Calculations on tetragonal Cu3MgTi2 (space group P4/mmm, no. 123) with r2SCAN+D3(BJ) yield a calculated band gap of 0.00 eV.
With LDA, we obtain for orthorhombic AlCu3 (space group Imm2, no. 44) (in the unit cell of Ag3Al) a calculated band gap of 0.00 eV.
Calculations on orthorhombic Ca2MgSr (space group Cmmm, no. 65) with PBEsol yield a calculated band gap of 0.00 eV.
With PBEsol, we obtain for Mg2PtAg (space group P4/mmm) a B0 of 101 GPa.
With HSE06, we obtain for tetragonal IrMoZn (space group P4mm, no. 99) (remark: without LO-TO splitting) a highest optical phonon frequency at Γ of 269 cm-1.
With r2SCAN, we obtain for orthorhombic C3HfMoTi (space group Imm2, no. 44) a ΔHf of -0.73 eV per atom.
Calculations on CdAt2 (space group P42/nmc) with HSE06+D3 yield a frequency of the lowest Γ-point optical mode (negative values denote imaginary frequencies) of 16.12 cm-1.
With r2SCAN, we obtain for orthorhombic PdSeTe (space group Pmn2_1, no. 31) a room-temperature resistivity of 58.3 uOhm cm.
With HSE06, we obtain for hexagonal N3TiW2 (space group P6_3mc, no. 186) a D(E) averaged from about 0.4 eV below to about 0.4 eV above EF of 0.415 states/eV per atom.
Calculations on trigonal BeS3TeZn3 (space group P3m1, no. 156) with PBEsol yield a CBM effective mass of 0.18 mₑ.
With r2SCAN, we obtain for Cs2Sn2Br5Cl (space group Pmc21) a volume of 36.7 Å3/atom.
With CHGNet 0.3.0 (machine-learned potential), we obtain for cubic InRh2Zn (space group Fm-3m, no. 225) (in the unit cell of LiRh2In) (remark: without LO-TO splitting) a highest optical phonon frequency at Γ of 135 cm-1.